Computed values

trirutile MgBi2O6(110), terminated by 3 O over Bi4Mg2O6, from the bulk band edges; HSE06; IP 8.91 eV
Ta2Ca2O7 [C2/m, no. 12], Cl at the O position, Wyckoff position 8j (0.23, 0.16, 0.21); r2SCAN with HSE06 band edges; full width at half maximum of the emission band at 300 K for hole capture at charge 0 0.72 eV
Ga2GeO5 [Cmcm, no. 63], Cl at the O position, 8f site at (0, 0.05, 0.62), most favorable growth conditions for the defect; r2SCAN with HSE06 band edges (remark: further charges may be stable); defect formation energy E^f for a mid-gap Fermi level 1.33 eV
CuCd2(PO4)2 [P-1], (011) surface, ending in Cd over O; r2SCAN; surface energy γ 0.61 J m-2
zinc-blende AlAs [F-43m], O on As's site next to Si on Al's site; HSE06; (2+/1+) CTL above the VBM 0.31 eV; (2+/1+) CTL below the CBM 1.78 eV; (1+/0) CTL above the VBM 0.68 eV; (1+/0) CTL below the CBM 1.41 eV
Y5Sn3 [P63/mcm], dilute Ca solute; r2SCAN (remark: it replaces Y; with a chemical potential of -0.72 eV for the replaced atom); heat of solution ΔH_sol from the pure element -0.50 eV
β-SiC, Pd in an interstitial position; DD-RSH-CAM (remark: further charges may be stable); (2+/1+) CTL above the VBM 0.25 eV; (2+/1+) CTL below the CBM 2.20 eV; (1+/0) CTL above the VBM 1.14 eV; (1+/0) CTL below the CBM 1.32 eV
WCoP [Pnma], (100) surface, ending in W over Co; r2SCAN; vertical relaxation of surface tungsten (negative towards the centre of the slab) -0.43 Å
YTiGe [I4/mmm], (101) surface, ending in half a plane of Ti over Y; r2SCAN; work function φ 2.93 eV
InP0.244Sb0.756 [F-43m], random alloy; HSE06; calculated energy band gap 0.43 eV
Pb5ZrTi4O15 [Cmm2], Nb on Zr's site; DD-RSH-CAM (remark: further charges may be stable); (1+/0) CTL above the VBM 3.24 eV; (1+/0) CTL below the CBM 0.68 eV
Al2GeSe [I-42d, no. 122], Ge-on-Se antisite defect, under the most favorable growth conditions for the defect; r2SCAN with HSE06 band edges (remark: further charges may be stable); defect formation energy E^f for a mid-gap Fermi level 1.09 eV
alpha-quartz SiO2, Mg at the Si position complexed with F in an interstitial position; HSE06 (remark: Mg_Si–F_i(-3) may not be converged; Mg_Si–F_i can rearrange into a lower defect); (2-/3-) CTL above the VBM 4.61 eV; (2-/3-) CTL below the CBM 3.18 eV
2H-WSe2, Nb at the W position complexed with O at the Se position; HSE06; E_b (Fermi energy at the valence band edge, positive means attraction) 0.34 eV; E_b (Fermi energy at mid-gap, positive means attraction) 0.20 eV; E_b (Fermi energy at the conduction band edge, positive means attraction) 0.20 eV; E_b (neutral defects, positive means attraction) 0.34 eV
V3O5(001) [P2/c, no. 13], terminated by half a layer of O over 2 O and 2 V, from the bulk band edges; r2SCAN+U; IP 5.05 eV
diamond (C), Sn–vacancy pair; HSE06 (remark: shallow levels aren't counted); highest stable charge state 2 e; most negative stable charge state -2 e